Within r²SCAN+U, CrOF3 (P41) is found to have an atomic volume of 11.8 A^3/atom.